First-principles data

Within RPBE, interfacial diffusion of Si at the Mo(110)/TiN(111) coincidence interface with Ti-terminated TiN (14:13 lattice match, 0.8° rotation, strains of 0.2% and -2.7% in TiN) (remark: the same calculation in r2SCAN missed its lab check; an idealized interface; may depend on the cell's width) is found to have a Si interstitial(cy) migration barrier along [-111] of 2.04 eV and a Si interstitial(cy) migration barrier along [1-12] of 2.04 eV.
Within PBEsol, silicon diffusion along the [001]-tilt Σ13 (510) symmetric grain boundary in bcc Mo (remark: the same calculation in r2SCAN missed its lab check; may depend on the cell's width) is found to have a Si interstitial(cy) migration barrier along [1-50] of 4.25 eV.